[RuF2(H2O)4]⁺ + F⁻ ⇌ [RuF3(H2O)3] + H2O in water
functional: PBE0-D3(BJ)/SMD//B3LYP-D4 with no outer waters
remark: the same calculation in ωB97M-V/SMD missed its lab check; the method's mean absolute error on like measurements is 8.8 log units
lg K for complex formation at 25 °C: 14.3

complexation equilibrium [Sr(H2O)9]²⁺ + HPO4²⁻ ⇌ [Sr(HPO4)(H2O)7] + 2 H2O in water, ligand, in any protonation state: phosphate
functional: r2SCAN-D4/SMD//B3LYP-D4 with 12 explicit outer waters
remark: the same calculation in ωB97M-V/SMD missed its lab check; the method's mean absolute error on like measurements is 1.9 log units
lg K for complex formation at 25 °C: -0.4

the aqueous equilibrium [Ag(H2O)5]⁺ + C2H3N3 ⇌ [Ag(C2H3N3)(H2O)2]⁺ + 3 H2O, ligand, in any protonation state: 1,2,4-triazole
functional: r2SCAN-D4/SMD//B3LYP-D4 with no outer waters
remark: the same calculation in ωB97M-V/SMD missed its lab check; the method's mean absolute error on like measurements is 8.8 log units; a structure keeps a stray imaginary mode
lg K for complex formation at 25 °C: 4.6

formation of [Fe(C6H4N3)(H2O)5]⁺ from [Fe(H2O)6]²⁺ and C6H4N3⁻ with release of H2O in aqueous solution, ligand, in any protonation state: benzotriazole
functional: r2SCAN-D4/SMD//B3LYP-D4 with 12 explicit outer waters
remark: the same calculation in ωB97M-V/SMD missed its lab check; the method's mean absolute error on like measurements is 1.9 log units
lg K for complex formation at 25 °C: 5.0

reaction [Ga(H2O)6]³⁺ + C2H4NO2⁻ ⇌ [Ga(C2H4NO2)(H2O)4]²⁺ + 2 H2O in aqueous solution, ligand, in any protonation state: glycinate
functional: r2SCAN-D4/SMD//B3LYP-D4 with 12 explicit outer waters
remark: the same calculation in ωB97M-V/SMD missed its lab check; the method's mean absolute error on like measurements is 1.9 log units
lg K for complex formation at 25 °C: 8.4

stepwise complex formation equilibrium [BiCl3(H2O)3] + Cl⁻ ⇌ [BiCl4(H2O)2]⁻ + H2O in aqueous medium
functional: r2SCAN-D4/SMD//B3LYP-D4 with 12 explicit outer waters
remark: the same calculation in ωB97M-V/SMD missed its lab check; the method's mean absolute error on like measurements is 1.9 log units
lg K for complex formation at 25 °C: 0.4

formation of [Fe(C2H2N3)(H2O)5]⁺ from [Fe(H2O)6]²⁺ and C2H2N3⁻ with release of H2O in aqueous solution, ligand, in any protonation state: 1,2,4-triazole
functional: ωB97M-V/SMD//B3LYP-D4 with no outer waters
remark: this method missed its lab check; the method's mean absolute error on like measurements is 8.1 log units
lg K for complex formation at 25 °C: 8.1
ΔG°_rxn(25 °C): -46.3 kJ mol⁻¹

the aqueous equilibrium [Ru(NO3)(H2O)5]²⁺ + NO3⁻ ⇌ [Ru(NO3)2(H2O)4]⁺ + H2O, ligand, in any protonation state: nitrate
functional: r2SCAN-D4/SMD//B3LYP-D4 with 12 explicit outer waters
remark: the same calculation in ωB97M-V/SMD missed its lab check; the method's mean absolute error on like measurements is 1.9 log units
lg K for complex formation at 25 °C: -0.5